A15 Nb3Pt (Pm-3n), (210) surface by PBEsol → surface energy per unit area 2.7 J/m²
(104) FeNi4Zn3 surface (P4/mmm) by r²SCAN → surface energy per unit area 1.8 J/m²
(010) CdZn2Se3 surface (Cc) by r2SCAN+rVV10 → surface energy per unit area 0.5 J/m²
(001) Y2Ni5Cu5 surface (Pmmm), spin-unpolarized by RPBE → surface energy per unit area 1.4 J/m²
(100) cubic lead(II) titanate surface by r²SCAN → surface energy per unit area 0.8 J/m²
PaMnSi2 (Pnma), (001) surface by r2SCAN+rVV10 → surface energy per unit area 2.0 J/m²
(100) Li2ZnF4 surface (C2/m) by r²SCAN → surface energy per unit area 0.3 J/m²
(0001) Ba7CaPt8Te8O48 surface (P312) by r²SCAN (remark: may be polar) → surface energy per unit area 1.7 J/m²
(211) dihafnium nitride surface (Pnnm) by r²SCAN → surface energy per unit area 2.4 J/m²
kotulskite (palladium monotelluride) (P63/mmc), (10-10) surface by r²SCAN → surface energy per unit area 0.5 J/m²
β-Ca2SiO4 (P21/c), (001) surface by r²SCAN → surface energy per unit area 1.0 J/m²
(310) AcAu2Cd4 surface (I4/mmm) by r²SCAN → surface energy per unit area 0.6 J/m²
(110) cubic perovskite SrTaO3 surface (Pm-3m) by r2SCAN+rVV10 → surface energy per unit area 1.3 J/m²
(121) strontium pyroantimonate surface (Imma) by r²SCAN (remark: may be polar) → surface energy per unit area 1.6 J/m²
(311) Y16Rh15Sn surface (Fm-3m) by r²SCAN → surface energy per unit area 1.4 J/m²
(10-17) dolomite-type MgSn(BO3)2 surface by r²SCAN → surface energy per unit area 1.1 J/m²